DFT results

According to r²SCAN on HSE06 geometries, the Sb(Ge)-Va(Ge) associate in diamond-cubic Ge (at the measured lattice, charge 0, spin 1/2, about Cs symmetry, nucleus: Ge with 4 Ge at 2.45 to 2.46 Å, 4.09 Å from the atom with the most spin, mean of 2 alike) (remark: the isotropic part lacks core polarization) has a ⁷³Ge Fermi contact hyperfine interaction of -15.3 MHz and a ⁷³Ge dipolar hyperfine constant T (A∥ = a_iso + 2T) of -2.13 MHz.